Simulation summary

A (100)-oriented slab of VW intermetallic (ca. 8 Å thick, outermost vanadium exchanged for zirconium) was studied in DFT-r2SCAN, where its density of states N(E) averaged over approximately E$_{F}$ ± 0.2 eV equals 1.099 states/eV per atom.
A Sb dopant on a W site in MoWSe$_{2}$Te$_{2}$ (P-3m1) (1 out of 6) was studied in DFT-HSE06, where its calculated energy separation between the highest filled and lowest empty states equals 0.000 eV.
Within PET-OMat-S (machine-learned potential), a Mn dopant on a Co site in cobalt monoboride (I4$_{1}$/amd) (1 out of 16) is found to have an energy of substitution of -0.09 eV.
Within DFT-r2SCAN, a (110) film of Sr2MgZn (about 8 Å thick) is found to have an E$_{vac}$ − E$_{F}$ of 2.92 eV.
Within PBEsol+DMFT, the (110) surface of Fe5CoNi4 (P4/m) (7.9 Å film) is found to have a largest persistent d-electron local moment in the paramagnet of 2.804 Bohr magnetons and a max. d-shell μ$_{inst}$ of 2.920 Bohr magnetons.
Within DFT-PBEsol, LuAg$_{2}$O$_{4}$ (lutetium silver oxide) (I4$_{1}$/a) is found to have a volume of 12.0 Å^3/atom.
A neutral N interstitial in Y3TiGa12 (P4/mmm) (32-atom cell, from the pure elements) was studied in DFT-r2SCAN, where its formation energy equals 0.53 eV.
The (11-20) surface of LuLaO2 (R-3m) (8.4 Å film) was studied in r2SCAN+D4, where its E$_{vac}$ − E$_{F}$ equals 3.01 eV.
A Hf dopant on a Mo site in Mo$_{3}$Ir intermetallic (Pm-3n) (1 out of 24) was studied in DFT-HSE06, where its density of states N(E) averaged over approximately E$_{F}$ ± 0.4 eV equals 0.869 states/eV per atom.
A neutral Hf vacancy in a sheet of Hf2ZrTiTe8 (36-atom cell) was studied in DFT-r2SCAN, where its E$_{vac}$ − E$_{F}$ equals 5.43 eV.
MnPt$_{3}$Cu intermetallic (Cmcm) was studied in DFT-PBEsol (remark: not the ground state), where its density of states N(E) averaged over approximately E$_{F}$ ± 0.2 eV equals 0.800 states/eV per atom, its spin polarisation near the Fermi level equals 43.97 %, its G$_{Hill}$ equals 85.05 GPa, its modulus of elasticity (Hill average) equals 226.5 GPa, its highest spin magnetic moment among all atomic sites equals 3.398 Bohr magnetons and its Voigt-Reuss-Hill Poisson ratio ν$_{VRH}$ equals 0.332.
Within DFT-HSE06, SnTeO5 (C2/c) is found to have a strong optical absorption onset E$_{onset}$ at 10 μm⁻¹ of 4.339 eV, a reflectance (589 nm) of 8.505 %, a 589 nm refractive index of 1.823, a k at 589 nm of 0.000, a 193 nm refractive index of 1.641 and a k at 193 nm of 0.512.
Within DFT-r2SCAN, a neutral Hf vacancy (site 1 of 2) in VHfTaC3 (P3m1) (48-atom cell) is found to have a density of states N(E) averaged over approximately E$_{F}$ ± 0.4 eV of 0.274 states/eV per atom.
Within rev-vdW-DF2, Sn$_{2}$NbZrTe$_{2}$Se$_{6}$ (Pm) is found to have a density of states N(E) averaged over approximately E$_{F}$ ± 0.4 eV of 0.327 states/eV per atom and a mixing energy relative to ZrNbSn$_{2}$Te$_{8}$ and ZrNbSn$_{2}$Se$_{8}$ in the Pm structure of 2.860 meV/atom.
Co2IrNi3GeSi5 (Pmm2) was studied in DFT (LDA) (remark: doubtful: it includes the strain energy of another functional's geometry), where its mixing energy relative to Co$_{3}$Ni$_{3}$GeSi$_{5}$ and Ir$_{3}$Ni$_{3}$GeSi$_{5}$ in the Pmm2 structure equals 27.51 meV/atom.
Within DFT-r2SCAN, the (0001) surface of TiCo3 (P63/mmc) (10.3 Å film) (remark: doubtful) is found to have an E$_{vac}$ − E$_{F}$ of 4.83 eV.